Task: estimate the r²SCAN+rVV10 result for an antiparallel bilayer of H-WTe2 on ZrS2 with its upper layer shifted 5/6 of the cell's long diagonal from AbC CbC stacking (sites lettered from the bottom, anions in capitals, strained to a common lattice, AbC AcA is at 1/3) (remark: not checked against measurements; rough, as the gap is nearly or fully closed).
Answer: energy relative to AbC AcA stacking 58.98 meV per unit cell, van der Waals gap (distance between facing atomic planes) 3.613 Å and out-of-plane potential difference (top minus bottom, in vacuum) 456.9 mV